{"formula": "near-interface Sn_Ga plus F in an a-HfO₂/a-InGaZnO₄ stack", "case": "z = 2.9 Å into amorphous InGaZnO₄, with z = 0 at interface 1", "xc": "HISS", "remark": "one site in one model; shallow levels aren't counted; its depth differs with its charge", "stable defect charge from VBM to CBM of amorphous InGaZnO₄ [e]": 0.00}